Calculated properties

At the r2SCAN+SOC level, Hg_Zn in Cu₆PtZn (P4/mmm, no. 123) (1 in 4) shows a density of electronic states g(E) within roughly 0.4 eV on either side of the Fermi level of 0.282 states/eV per atom.

According to PBEsol+D3(BJ)-ATM, In_Sb (8-fold site) in AuSb₂U (P4/nmm, no. 129) (1 in 16) (remark: doubtful: it includes the strain energy of another functional's geometry) has a substitution energy of 0.7 eV.

At the PBEsol+DMFT level, Cl₃KNi (C2/m, no. 12) shows a calculated E_gap of 4.3 eV.

According to r2SCAN, Cd substituting for Ag (site 1 of 3) in Pt3Ag5 (R-3m) (1 in 20) has a substitution energy of -0.6 eV.

According to PBEsol, Cd₂MgSe₄Zn (P3m1, no. 156) has a frequency of the lowest Γ-point optical mode (negative values denote imaginary frequencies) of 29.13 cm^-1.

According to HSE12, a neutral P interstitial in Ga4Al4N7P (Cm) (32-atom cell) (remark: doubtful) has a cell spin magnetic moment of 0.000 μ_B and a maximum local spin moment of 0.135 μ_B.

According to r2SCAN+D3(BJ)-ATM, the (10-10) surface of Sr2Cu3Al6 (P-62m) (20.1 Å film) has a calculated E_gap of 0.0 eV.

At the HSE06 level, the (0 1 0) surface plane of AlCl₅Y₄ (C2/m, no. 12) (7.5 Å film) shows a conduction band minimum below the vacuum level of 2.6 eV.

At the vdW-DF3-opt1 level, neutral V_Ga (4-fold site) in AlCa₂Ga₃Ir₄ (P4̄m2, no. 115) (30-atom cell) shows a density of electronic states g(E) within roughly 0.4 eV on either side of the Fermi level of 0.478 states/eV per atom.

At the PBEsol level, the (1 0 1) surface plane of BMo₄Si (P4/mcc, no. 124) (5.5 Å film) shows an electron work function of 4.3 eV.

According to HISS, a sheet of Nb2CSe2 (remark: doubtful) has an electron work function of 5.3 eV.

According to r2SCAN, BaCo₄Rh₄Sn₈Sr₃ (I4mm, no. 107) has a density ρ of 7.744 g cm⁻³, a mean nearest-neighbour distance of 2.751 Å, an a-axis length of 6.413 Å, a c-axis length of 20.82 Å, an average distance between Ba and its 18 nearest neighbours of 3.523 Å and an average distance between Sr and its 18 nearest neighbours of 3.500 Å.

According to HSE06, YTi2Co2 (I4/mmm) (remark: doubtful: it includes the strain energy of another functional's geometry) has a formation energy per atom of 0.0 eV/atom.

According to vdW-DF3-opt2, the (0 1 0) surface plane of NiPSc (Pnma, no. 62) (7.4 Å film) has a density of electronic states g(E) within roughly 0.2 eV on either side of the Fermi level of 0.504 states/eV per atom.

According to PBEsol, the (1 0 0) surface plane of Ag₇Cu₂ (C2/m, no. 12) (17.3 Å film) has a calculated E_gap of 0.0 eV.

At the HSE06 level, a film with its surfaces parallel to the (112̄0) planes of Ag₂LaZn (about 11 Å thick (on the ordered crystal's own axes), with Cu for the outermost Ag) shows an electron work function of 3.3 eV.

At the PET-OMAD-S (machine-learned potential) level, the (0 0 1) surface plane of MoNiSi (Pnma, no. 62) (10.4 Å film) shows a surface energy per unit area of 2.9 J/m2.

At the WC level, Fe_Mn in Cr₃GaMn₂S₈ (R3̄m, no. 166) (1 in 4) (remark: doubtful: it includes the strain energy of another functional's geometry) shows a substitution energy of 0.7 eV.

According to r2SCAN, neutral V_S in beta-CoO₄S (48-atom cell) (remark: not the ground state) has a calculated widest band gap in the vicinity of the Fermi level of 0.387 eV and a calculated energy gap between occupied and unoccupied states of 0.092 eV.

At the WC level, the (1 1 0) surface plane of GeMo₃Si₅ (Imm2, no. 44) (12.2 Å film) shows a density of electronic states g(E) within roughly 0.2 eV on either side of the Fermi level of 0.318 states/eV per atom.

According to rev-vdW-DF2, the (100) surface of CdZn2S3 (Imm2) (5.8 Å film) (remark: doubtful: it includes the strain energy of another functional's geometry) has a surface energy per unit area of 0.6 J/m2.

According to BEEF-vdW, Co_Zn (site 2 of 3) in AgAl₃Y₂Zn₄ (C222, no. 21) (1 in 12) has a density of electronic states g(E) within roughly 0.4 eV on either side of the Fermi level of 0.497 states/eV per atom.

According to HSE06, the (0 0 1) surface plane of ordered SnAs₀.₈P₀.₂ (I4/mmm, no. 139) (14.2 Å film) has a calculated E_gap of 0.0 eV.

At the PET-OMAD-S+D3(BJ) (machine-learned potential) level, Cu₂Ga₂Se₃Te (C2, no. 5) shows a compression modulus of 70 GPa.